formula & functional & shortest bond from adsorbate C to surface Mo [Å] & shortest bond from adsorbate H to surface Mo [Å] & longest C-C bond length within the adsorbate [Å] & longest C-H bond length within the adsorbate [Å] \\
\hline
CH$_{3}$CHC_ads on molybdenum (321) & rev-vdW-DF2 & 2.06 & 2.03 & 1.52 & 1.16 \\